Calculated properties

triclinic Pd1 Pt2 Se8 Sn1 [P-1] by DFT-LDA (remark: doubtful: it includes the strain energy of another functional's geometry) -> mixing energy relative to PtPdSe4 and PtSnSe4 in the C2/m structure 7.636 meV/atom